Calculated properties

CdAuKS2(010) (P2/c), slab thickness = 10.7 Å by vdW-DF-C09 -> E_vac − E_VBM 4.90 eV
TaVCrC2 (R3m), Si substituting for C (next to 3 Ta and 3 V), 1 in 14 by MS0 (remark: doubtful: it includes the strain energy of another functional's geometry) -> substitution energy 3.62 eV
RuLa2N3 (Immm) by r2SCAN+SOC -> DOS near EF (about ±0.4 eV) 0.646 states/eV per atom
Cr2YbSi2(100) (I4/mmm), slab thickness = 7.4 Å by PBEsol+SOC (remark: doubtful) -> surface formation energy 1.99 J/m^2